optB88-vdW run on CdFeRh4Al2 [P4/mmm, No. 123] finished: density of states within about 0.2 eV of the Fermi energy = 0.265 states/eV per atom, near-E_F spin polarization = -24.75 %, largest on-site spin moment = 3.137 μB
r2SCAN run on NiCo4Ge2 [R-3m, No. 166], under biaxial strain of -0.75% in the (0001) plane finished: density of states within about 0.2 eV of the Fermi energy = 0.500 states/eV per atom, near-E_F spin polarization = -2.60 %, largest on-site spin moment = 1.247 μB
OFR2 run on KFeP [P4/nmm, No. 129], P = 1.5 GPa finished: density of states within about 0.2 eV of the Fermi energy = 0.559 states/eV per atom
PBEsol run on Ti6C3N [C2, No. 5] finished: density of states within about 0.2 eV of the Fermi energy = 0.494 states/eV per atom
LDA run on CsRbNbCl4Br2 [I-4m2], +3% uniaxial strain along [001] finished: density of states within about 0.2 eV of the Fermi energy = 1.177 states/eV per atom
r²SCAN+rVV10 run on Mn2B [I4/mcm, No. 140], under biaxial strain of +3% in the (001) plane finished: density of states within about 0.2 eV of the Fermi energy = 0.782 states/eV per atom
HSE06 run on Y4Ag2ZnGa [R-3m, No. 166] finished: density of states within about 0.2 eV of the Fermi energy = 0.513 states/eV per atom
r2SCAN run on chi-WCo3 finished: density of states within about 0.2 eV of the Fermi energy = 0.588 states/eV per atom, near-E_F spin polarization = 18.57 %, largest on-site spin moment = 0.737 μB
HSE06 run on Pd3WSe5 [R3, No. 146] finished: density of states within about 0.2 eV of the Fermi energy = 0.320 states/eV per atom
WC run on WV2C [Cmcm, No. 63] finished: density of states within about 0.2 eV of the Fermi energy = 0.489 states/eV per atom
r2SCAN run on Nb3MoRu2 [P4/mmm, No. 123], under biaxial strain of +1% in the (001) plane finished: density of states within about 0.2 eV of the Fermi energy = 0.733 states/eV per atom, strain energy = 3.927 meV atom⁻¹, direction-averaged in-plane stress σ_ip (positive for tension) = 4.144 GPa
optB86b-vdW run on Ti3Sn [Cmcm] finished: density of states within about 0.2 eV of the Fermi energy = 0.983 states/eV per atom
HSE06 run on GdCoPbSi2 [Aem2] finished: density of states within about 0.2 eV of the Fermi energy = 0.296 states/eV per atom, near-E_F spin polarization = 0.39 %, largest on-site spin moment = 7.091 μB
OFR2 run on Y4BiSb3 [Cmmm, No. 65] finished: density of states within about 0.2 eV of the Fermi energy = 0.124 states/eV per atom
MS-PBEl run on Ti6RhPd [Pm-3, No. 200] finished: density of states within about 0.2 eV of the Fermi energy = 1.399 states/eV per atom
PBEsol run on Zr4NiPtGe2Si2 [Cm, No. 8] finished: density of states within about 0.2 eV of the Fermi energy = 0.503 states/eV per atom
TPSS run on Y2Pt3Pd3 [Pmmm, No. 47] finished: density of states within about 0.2 eV of the Fermi energy = 0.699 states/eV per atom
TM run on CrSbBi [C2/m, No. 12] finished: density of states within about 0.2 eV of the Fermi energy = 0.654 states/eV per atom
PBEsol run on Fe3Pt2Ni5 [P3m1, No. 156] finished: density of states within about 0.2 eV of the Fermi energy = 1.161 states/eV per atom, near-E_F spin polarization = -67.48 %, largest on-site spin moment = 2.648 μB
PBEsol+SOC run on UCuSn [P63/mmc, No. 194] finished: density of states within about 0.2 eV of the Fermi energy = 1.587 states/eV per atom, largest on-site spin moment = 2.097 μB, largest single-atom μ_orb (magnitude) = 1.103 μB
PBEsol run on Pt5Ag4 [I4/m, No. 87] finished: density of states within about 0.2 eV of the Fermi energy = 0.546 states/eV per atom
PBEsol run on Y3FeAl5 [P-62m, No. 189] (remark: not the ground state) finished: density of states within about 0.2 eV of the Fermi energy = 0.827 states/eV per atom, near-E_F spin polarization = -50.28 %, largest on-site spin moment = 1.251 μB, magnetocrystalline anisotropy constant K (K > 0 for an easy axis) = 0.299 MJ/m³, μ_orb of the most magnetic element = 0.131 μB, polycrystalline shear modulus in the Voigt-Reuss-Hill approximation = 56.63 GPa
AM05 run on MgNi6Ga [P4/mmm, No. 123], with the lattice vectors of MgPt6Ga finished: density of states within about 0.2 eV of the Fermi energy = 1.271 states/eV per atom, near-E_F spin polarization = -68.32 %, largest on-site spin moment = 0.457 μB
OFR2 run on IrCu3Al3 [R3m, No. 160] finished: density of states within about 0.2 eV of the Fermi energy = 0.356 states/eV per atom